HSE06 run on CaZnAs (space group C2/m) (remark: doubtful: it includes the strain energy of another functional's geometry) finished: E_form = -0.85 eV/atom
PBEsol run on MgCd2Se3 (space group Imm2, orthorhombic) finished: E_form = -0.77 eV/atom